GeCl₂(OSiH₃) + Cl⁺ + 2e⁻ channel in the electron ionization of gas-phase GeCl₃(OSiH₃); CCSD(T)//ωB97X-D3(BJ) (remark: not checked against measurements); thermochemical threshold energy at 0 K: 16.85 eV
gas-phase ion-pair formation e⁻ + MnCp(CO)2(OH2) → MnCp(CO)(OH2)⁻ (as loosely held pieces) + CO⁺ + e⁻; r2SCAN-D4//ωB97X-D3(BJ) (remark: not checked against measurements; the double hybrid and the other functionals disagree); thermochemical threshold energy at 0 K: 14.84 eV
gas-phase dissociative ionization e⁻ + BH(tBu)2 → B(tBu)2⁺ + H + 2 e⁻; CCSD(T)//ωB97X-D3(BJ) (remark: not checked against measurements); thermochemical threshold energy at 0 K: 9.94 eV
gas-phase ion-pair formation e⁻ + ZnEt(iPr) → Zn(iPr)⁺ + C2H5⁻ + e⁻; CCSD(T)//ωB97X-D3(BJ) (remark: not checked against measurements); thermochemical threshold energy at 0 K: 9.82 eV
the gas-phase dissociative ionization e⁻ + MgCl(NHtBu) → MgCl + NHtBu⁺ (rearranged) + 2 e⁻; CCSD(T)//ωB97X-D3(BJ) (remark: not checked against measurements); thermochemical threshold energy at 0 K: 8.43 eV
the gas-phase ion-pair formation e⁻ + YCl3(py) → YCl3⁻ + pyridine⁺ + e⁻, py: pyridine; B2GP-PLYP-D3(BJ)//ωB97X-D3(BJ) (remark: not checked against measurements); thermochemical threshold energy at 0 K: 9.35 eV
gas-phase electron-impact dissociative ionization Zn(NiPr₂) + e⁻ → NiPr₂⁺ (rearranged) + Zn + 2e⁻; PBE0-D3(BJ)//ωB97X-D3(BJ) (remark: not checked against measurements); thermochemical threshold energy at 0 K: 5.11 eV
gas-phase dissociative electron attachment e⁻ + VHEt3 → VHEt2 + C2H5⁻; PBE0-D3(BJ)//ωB97X-D3(BJ) (remark: not checked against measurements); thermochemical threshold energy at 0 K: 2.11 eV
the gas-phase dissociative electron attachment e⁻ + MoCl4(thf)2 → MoCl3(thf)2⁻ + Cl, thf: tetrahydrofuran; PBE0-D3(BJ)//ωB97X-D3(BJ) (remark: not checked against measurements); thermochemical threshold energy at 0 K: 1.54 eV
gas-phase ion-pair formation e⁻ + MgCl(NMe2) → MgCl⁻ + NMe2⁺ (rearranged) + e⁻; ωB97M-V//ωB97X-D3(BJ) (remark: not checked against measurements); thermochemical threshold energy at 0 K: 7.01 eV
dipolar dissociation (DD) channel e⁻ + Mn(CF₃)(CO)₅ → [CF₃]⁻ + [Mn(CO)₅]⁺ + e⁻ (gas phase); ωB97M-V//ωB97X-D3(BJ) (remark: not checked against measurements; far from the other functionals); thermochemical threshold energy at 0 K: 7.93 eV
gas-phase dissociative ionization e⁻ + SbMe2(NEtMe) → SbMe2⁺ + NEtMe + 2 e⁻; CCSD(T)//ωB97X-D3(BJ) (remark: not checked against measurements); thermochemical threshold energy at 0 K: 9.77 eV
gas-phase dissociative electron attachment e⁻ + Sc(SMe)3 → Sc(SMe)2 + SMe⁻; CCSD(T)//ωB97X-D3(BJ) (remark: not checked against measurements); thermochemical threshold energy at 0 K: 2.15 eV
gas-phase dissociative electron attachment e⁻ + P(NH2)(NHtBu)2 → P(NH2)(NHtBu)⁻ + NHtBu; B2GP-PLYP-D3(BJ)//ωB97X-D3(BJ) (remark: not checked against measurements); thermochemical threshold energy at 0 K: 2.79 eV
gas-phase dissociative ionization e⁻ + Mg(EtCp)F → Mg(EtCp)⁺ + F + 2 e⁻; r2SCAN-D4//ωB97X-D3(BJ) (remark: not checked against measurements); thermochemical threshold energy at 0 K: 12.44 eV
the gas-phase dissociative electron attachment e⁻ + Zr(SiH3)(NMe2)3 → Zr(NMe2)3 + SiH3⁻; ωB97M-V//ωB97X-D3(BJ) (remark: not checked against measurements); thermochemical threshold energy at 0 K: 1.48 eV
the gas-phase dissociative electron attachment e⁻ + Si(GeH3)(NMe2)3 → Si(NMe2)3⁻ + GeH3; ωB97M-V//ωB97X-D3(BJ) (remark: not checked against measurements); thermochemical threshold energy at 0 K: 2.13 eV
gas-phase dissociative electron attachment e⁻ + GaBr3(SMe2) → GaBr3⁻ + Me2S; CCSD(T)//ωB97X-D3(BJ) (remark: not checked against measurements); thermochemical threshold energy at 0 K: -0.87 eV
gas-phase dissociative electron attachment e⁻ + ScCl3(PMe3) → ScCl3⁻ + PMe3; ωB97M-V//ωB97X-D3(BJ) (remark: not checked against measurements); thermochemical threshold energy at 0 K: -0.38 eV
gas-phase dissociative electron ionization of YCl₃(py) with loss of Cl⁺, leaving neutral YCl₂(py) and 2 outgoing electrons, py: pyridine; PBE0-D3(BJ)//ωB97X-D3(BJ) (remark: not checked against measurements); thermochemical threshold energy at 0 K: 18.13 eV
gas-phase dissociative ionization e⁻ + MoCpMe(CO) → MoCp(CO) + CH3⁺ + 2 e⁻; CCSD(T)//ωB97X-D3(BJ) (remark: not checked against measurements; some of this molecule's thresholds have a large triples correction; a ground state's spin is unsure); thermochemical threshold energy at 0 K: 12.21 eV
gas-phase dissociative ionization e⁻ + Te(NHMe)(NEtMe) → Te(NEtMe) + NHMe⁺ (rearranged) + 2 e⁻; r2SCAN-D4//ωB97X-D3(BJ) (remark: not checked against measurements); thermochemical threshold energy at 0 K: 7.92 eV
gas-phase dissociative electron attachment e⁻ + CuCp(OH) → Cu(OH) + Cp⁻; CCSD(T)//ωB97X-D3(BJ) (remark: not checked against measurements); thermochemical threshold energy at 0 K: 0.44 eV
gas-phase dissociative ionization e⁻ + Ru(NMe2) → Ru + NMe2⁺ (rearranged) + 2 e⁻; B2GP-PLYP-D3(BJ)//ωB97X-D3(BJ) (remark: not checked against measurements; an atom's spin-orbit lowering may be too small); thermochemical threshold energy at 0 K: 8.03 eV
gas-phase ion-pair formation e⁻ + BMe2(CH2SiMe3) → BMe(CH2SiMe3)⁺ + CH3⁻ + e⁻; CCSD(T)//ωB97X-D3(BJ) (remark: not checked against measurements); thermochemical threshold energy at 0 K: 9.85 eV
the gas-phase dissociative electron attachment e⁻ + P(NH2)(OtBu)2 → P(NH2)(OtBu) + OtBu⁻; PBE0-D3(BJ)//ωB97X-D3(BJ) (remark: not checked against measurements); thermochemical threshold energy at 0 K: 2.00 eV
gas-phase dissociative electron attachment e⁻ + Te(NH2)(NEt2) → Te(NH2) + NEt2⁻; r2SCAN-D4//ωB97X-D3(BJ) (remark: not checked against measurements); thermochemical threshold energy at 0 K: 0.97 eV
gas-phase dissociative ionization e⁻ + Al(OH)(Me-amd)2 → Al(OH)(Me-amd) + Me-amd⁺ (rearranged) + 2 e⁻, Me-amd: N,N'-dimethylacetamidinato; ωB97M-V//ωB97X-D3(BJ) (remark: not checked against measurements); thermochemical threshold energy at 0 K: 13.04 eV
production of NiPr₂⁻ plus WCl₅ by dissociative attachment of a free electron to vapor-phase WCl₅(NiPr₂); PBE0-D3(BJ)//ωB97X-D3(BJ) (remark: not checked against measurements); thermochemical threshold energy at 0 K: 1.20 eV
gas-phase ion-pair formation e⁻ + V(NtBu)Br3 → V(NtBu)Br2⁺ + Br⁻ + e⁻; B2GP-PLYP-D3(BJ)//ωB97X-D3(BJ) (remark: not checked against measurements); thermochemical threshold energy at 0 K: 8.07 eV
gas-phase dissociative electron attachment e⁻ + CrO2(NEtMe)2 → CrO(NEtMe)2 + O⁻; r2SCAN-D4//ωB97X-D3(BJ) (remark: not checked against measurements; the double hybrid and the other functionals disagree); thermochemical threshold energy at 0 K: 4.22 eV
gas-phase dissociative electron attachment e⁻ + MnCp(CO)(NH3) → Mn(CO)(NH3) + Cp⁻; PBE0-D3(BJ)//ωB97X-D3(BJ) (remark: not checked against measurements; a ground state's spin is unsure); thermochemical threshold energy at 0 K: 1.55 eV